Task: estimate the result of a mean-field microkinetic model on r²SCAN+rVV10//rev-vdW-DF2 (worse than guessing on published processes) for tungsten thermal ALD on the W(110) surface by alternating WBr5 and H2O pulses (doses: 10 Pa for 2 s then 100 Pa for 10 s, with 5 s purges) (remark: this model missed its lab check; saturation is unsure, as dense layers rebuild the surface; no growth of W; that may be false, as this functional puts deposition too far uphill).
Answer: net W growth per cycle (100 °C) 0.00 atoms/nm²